{"compound": "monoclinic La7Rh5", "space_group": "Cm", "method": "r2SCAN meta-GGA", "formation energy [eV/atom]": -0.67}
{"compound": "orthorhombic AsAuS", "space_group": "Pca21", "method": "HSE06+D3", "formation energy [eV/atom]": -0.03}
{"compound": "monoclinic CuMgO7V2", "space_group": "Cc", "method": "r²SCAN+U", "formation energy [eV/atom]": -2.24}
{"compound": "TiRu3C", "space_group": "Pm-3m", "method": "r2SCAN meta-GGA", "formation energy [eV/atom]": -0.25}